Calculated properties

orthorhombic MgCo2B2 [Fddd] by DFT-r2SCAN => net moment 0.00 μB/atom
orthorhombic Li3Ba4Ge3As2 [Pmm2] by DFT-PBEsol => net moment 0.00 μB/atom
YbHfO3 [Pnma] by DFT-r2SCAN => net moment 0.00 μB/atom
tetragonal Ba3GaS4Br [I4/mcm] by r2SCAN+rVV10 => net moment 0.00 μB/atom
tetragonal Y2Rh3PdPb2 [P-4m2] by DFT-r2SCAN => net moment 0.12 μB/atom
K2In2SiS4 [P21212] by DFT-r2SCAN => net moment 0.00 μB/atom
monoclinic Sm2SiO4Te by DFT-r2SCAN (remark: 4f moments left out) => net moment 0.00 μB/atom
tetragonal beryllium polyphosphate (BeP2O6) [P43212] by r2SCAN+rVV10 => net moment 0.00 μB/atom
monoclinic BaCuSi2P3 [P21/m] by DFT-r2SCAN => net moment 0.00 μB/atom
hexagonal RbZnAs [P63/mmc] by r2SCAN+rVV10 => net moment 0.00 μB/atom
monoclinic K2AgSbS3 [Cm] by DFT-HSE06 => net moment 0.00 μB/atom
trigonal BiGa2Te2 [P-3m1] by r2SCAN+D4 => net moment 0.00 μB/atom
KNiAs [P4/nmm] by r2SCAN+rVV10 => net moment 0.00 μB/atom
monoclinic caesium lanthanum sulfate (CsLa(SO4)2) [P21/c] by DFT-r2SCAN => net moment 0.00 μB/atom
tetragonal IrBe2 [I4/mmm] by DFT-PBEsol => net moment 0.00 μB/atom
ThBeAlC2 [P3m1] by vdW-DF-cx => net moment 0.00 μB/atom
monoclinic sodium metathioantimonite by vdW-DF-cx => net moment 0.00 μB/atom
tetragonal Pt2NiGe [P4/mmm] by DFT-r2SCAN => net moment 0.00 μB/atom
Sr3SnSeS3 [R3m] by DFT-HSE06 => net moment 0.00 μB/atom
orthorhombic SrCa3Pd [Aem2] by DFT-r2SCAN => net moment 0.00 μB/atom
rhombohedral yttrium tribromide (YBr3) [R-3] by r2SCAN+rVV10 => net moment 0.00 μB/atom
trigonal bismuth orthophosphate by DFT-r2SCAN => net moment 0.00 μB/atom
hexagonal LiLuI3 [P6322] by r2SCAN+rVV10 => net moment 0.00 μB/atom
monoclinic Li3Ni5FeO9 [C2/m] by r2SCAN+U (remark: the magnetic order is undecided) => net moment 0.11 μB/atom
hexagonal K2Ru3Ge3 [P-6m2] by r2SCAN+rVV10 (remark: the magnetic order is undecided) => net moment 0.17 μB/atom
Ga5Si11As4 [R3m] by DFT-r2SCAN => net moment 0.00 μB/atom
monoclinic mercurous sulphate (Hg2SO4) [C2/c] by r2SCAN+D4 => net moment 0.00 μB/atom
orthorhombic InTiNbN4 [Cmc21] by DFT-r2SCAN => net moment 0.00 μB/atom
CdSO4·H2O [P21/c] by r2SCAN+rVV10 => net moment 0.00 μB/atom
SrZnSb2 [P4/nmm] by r2SCAN+rVV10 => net moment 0.00 μB/atom
hexagonal CsSb4O6Br [P6/mmm] by r2SCAN+rVV10 => net moment 0.00 μB/atom
NaAsS2 [C2/c] by DFT-PBEsol => net moment 0.00 μB/atom